First-principles data

compound & space group & case & method & remark & calculated bandgap energy [eV] & expt. \\
\hline
KLi2LuSb2(11-20) surface & P-3m1 & 6.9 Å thick film & HSE06 & - & 1.53 & - \\
bcc elemental sodium(1 1 1) surface & - & 4.8 Å thick film & HSE06 & - & 0.00 & bulk Na (bcc, Im-3m): band gap = 0 eV (a metal, no gap) \\
WVO4 & Pmn21 & (100) surface, 7.0 Å film & PBEsol+DMFT & - & 0.00 & - \\
HfGeO4 (hafnium germanate) & I41/amd & - & TASK & - & 6.16 & - \\
La8Co3Pd & R-3m & - & GGA-PBEsol & - & 0.00 & - \\
MoCo3Si5(11-20) surface & P3m1 & 7.5 Å thick film & LDA & - & 0.00 & - \\
MgY2Au & - & (110) surface slab, around 8 angstroms thick, outermost gold swapped out for palladium & GGA-PBEsol & - & 0.00 & - \\
Mo5Al & C2/m & - & optB88-vdW & - & 0.00 & - \\
SrY2S3 & P-3m1 & - & HSE06 & - & 0.00 & - \\
beta-CsBiS2 & - & - & HSE06 & - & 2.37 & band gap = 1.43 eV (β, CsSbS2 type) \\
BaPdCuSi & R3m & - & MS1 & - & 0.00 & - \\
triclinic CuWO4 & P-1 & (100) surface, 13.9 Å film & r²SCAN & not the ground state & 0.52 & bulk CuWO4 (P-1): band gap = 2.25 eV \\
Bi3SbS2Se2Te2 & Pm & - & HSE06+D3 & - & 0.77 & - \\
HfCoAl(10-10) surface & P-62m & 17.7 Å thick film & LDA & - & 0.00 & - \\
CaCdOS & Pmm2 & - & HSE06 & - & 1.53 & - \\
BiSb2Te4 & R-3m & - & HSE06+D3(BJ) & - & 0.00 & - \\